Formula & Space group & Case & expt. & Functional & Remark & Result \\
\hline
Ni2NH & P-4m2 & - & - & PBEsol & - & unit cell dimension a 2.621 Å; c-axis length 4.690 Å \\
ZrO$_{2}$(100) & No. 137 & 5.4 Å thick film & ZrO2 (tetragonal, P42/nmc): mean surface energy = 0.9 J/m² (powder, nanostructure, surface enthalpy, nanocrystalline, area from XRD crystallite size, oxide melt solution calorimetry) & revTPSS & doubtful: it includes the strain energy of another functional's geometry & surface energy σ 1.71 J m-2 \\
Ga$_{3}$Al$_{3}$AsP$_{5}$ & No. 1 & substitutional Be on the Al site (BeAl) (site 1 of 3), 1 in every 9 substituted & - & PBE & - & calculated widest gap in the density of states around E$_{F}$ 1.473 eV; calculated gap between the highest occupied and lowest unoccupied levels 0.000 eV \\
RuIr & P4/mmm & (110) surface, 7.6 Å film & - & r²SCAN & - & work function φ 5.29 eV \\
BeFeCo$_{2}$ & No. 225 & - & - & MACE-MPA-0 (machine-learned potential) & - & formation energy per atom -0.16 eV per atom \\
TaGe$_{2}$ & - & (0001)-oriented film, ≈9-Å-thick layer & - & PBEsol & - & density of states N(E) averaged over approximately E$_{F}$ ± 0.2 eV 0.808 states/eV per atom \\
V4Zn5 & I4/mmm & In substituting for Zn (8-fold site), 10% In & - & WC & doubtful: the average over energy may be far from the value at the Fermi level itself, and can even change the other way & density of states N(E) averaged over approximately E$_{F}$ ± 0.4 eV 0.610 states/eV per atom \\
Al$_{4}$AsPSb$_{2}$ & No. 6 & - & - & HSE06 & - & calculated band-gap energy 1.14 eV \\
PbZrBr$_{6}$ & No. 149 & free-standing 2D crystal, 2-layer stack & - & HSE06@PBE & - & CBM depth below vacuum 3.52 eV \\
C1b NiMnSb & - & substitutional Cu on the Ni site (CuNi), Cu doping level: 25% & - & PBEsol & doubtful: the average over energy may be far from the value at the Fermi level itself, and can even change the other way & electron spin polarization in an energy window around E$_{F}$ 37.45 % \\
Ge3Si & P3m1 & (11-20) surface, 7.9 Å film, hydrogen-capped & - & PET-MAD-S 1.6 (machine-learned potential) & - & surface energy referenced to the bulk and molecular H$_{2}$ 0.380 J m-2 \\
BaAsBr(010) & No. 9 & 4.9 Å thick film & - & PBEsol & doubtful: the cells may differ in a second way, such as a distortion that only some of them made, so their differences needn't come from the stated change & calculated band-gap energy 0.00 eV \\
OsPt$_{4}$(10$\bar{1}$1) & No. 166 & 4.8 Å thick film & - & LDA & - & work function φ 5.94 eV \\
bcc Li & - & neutral H at an interstitial site (H$_{i}$), 54-atom simulation cell, with respect to the elemental phases & - & SevenNet-l3i5 (machine-learned potential) & - & ΔE$_{f}$ -0.73 eV \\
B$_{2}$NP(11$\bar{2}$0) & No. 160 & 8.7 Å thick film & - & r²SCAN & - & surface energy σ 0.46 J m-2 \\
MoNiP & P-62m & - & - & PBEsol & - & density of states N(E) averaged over approximately E$_{F}$ ± 0.4 eV 0.654 states/eV per atom \\
Li$_{6}$GeMoO$_{8}$ & No. 3 & - & - & HSE06@PBE & - & calculated widest gap in the density of states around E$_{F}$ 4.215 eV; calculated gap between the highest occupied and lowest unoccupied levels 4.215 eV \\
InGaAl6N8 & Pm & neutral N vacancy (site 1 of 8), 32-atom cell & - & PBE & doubtful & total spin moment per cell 0.136 μ_B; largest single-site spin moment (m$_{max}$) 0.042 μ_B \\
HfTiS2Se2 & P2/m & - & - & LDA & - & density of states N(E) averaged over approximately E$_{F}$ ± 0.4 eV 0.231 states/eV per atom \\
SnSiC2 & P3m1 & - & - & PBEsol0 & - & calculated widest gap in the density of states around E$_{F}$ 2.184 eV; calculated gap between the highest occupied and lowest unoccupied levels 2.184 eV \\
ullmannite-type PdSbS & P213 & (001) surface, 12.5 Å film & - & PET-OMAD-S (machine-learned potential) & - & surface energy σ 0.52 J m-2 \\
SrCaZn$_{4}$P$_{4}$ & No. 12 & - & - & PBEsol & - & formation energy per atom -0.71 eV per atom \\
ScGaO$_{3}$(11$\bar{2}$0) & No. 148 & 10.4 Å thick film & - & PBE & - & CBM depth below vacuum 3.50 eV \\
β-HgS(110) & - & 10.4 Å thick film & - & PBEsol+D3(BJ) & - & CBM depth below vacuum 5.04 eV \\